Calculated properties

mBEEF run on SrPdBr6 (R-3m) finished: energy of formation = -1.16 eV/atom